Computed values

formula	method	remark	result
Nb₃Si (100)/BaTe (100) stack	r2SCAN+rVV10 with HSE06 band edges	this method failed a lab check: a barrier's change between two metals on one substrate	Schottky barrier height for electrons 0.151 eV; Schottky barrier height for holes 1.89 eV
Fm-3m Al(111) on R-3 La4Ti3O12(0001)	r2SCAN+rVV10 with HSE06 band edges	this method failed a lab check: a barrier's change between two metals on one substrate	Schottky barrier height for electrons 0.347 eV; Schottky barrier height for holes 4.15 eV
Hf (0001) in contact with Hf-ended SrHfO₃ (010)	r2SCAN+rVV10 with HSE06 band edges	-	Schottky barrier height for electrons 1.57 eV
Au (111)/MnTe (101̄0) stack, fit 2	r2SCAN+rVV10 with HSE06 band edges	this method failed a lab check: a barrier's change between two metals on one substrate	Schottky barrier height for electrons 0.890 eV; Schottky barrier height for holes 0.175 eV
Mg (101̄1)/CuCrO₂ (11̄02) stack	r2SCAN+rVV10 with HSE06 band edges	this method failed a lab check: a barrier's change between two metals on one substrate	Schottky barrier height for electrons 1.50 eV; Schottky barrier height for holes 1.76 eV
Ru(0001) on LaScO3(001) (orthorhombic perovskite structure)	r2SCAN+rVV10 with HSE06 band edges	-	Schottky barrier height for electrons 2.28 eV
Lu on Cd2SeTe(001)	r2SCAN with HSE06 band edges	this method failed a lab check: a barrier's change between two contacts on one III–V crystal; this method failed a lab check: a barrier's change between two nitrides or other such compounds on Si or Ge	Schottky barrier height for electrons -0.185 eV; Schottky barrier height for holes 1.28 eV
NiSb (101̄1)/rhombohedral MoS₂ (0001) stack	r2SCAN+rVV10 with HSE06 band edges	this method failed a lab check: a barrier's change between two metals on one substrate	Schottky barrier height for electrons 0.591 eV; Schottky barrier height for holes 0.819 eV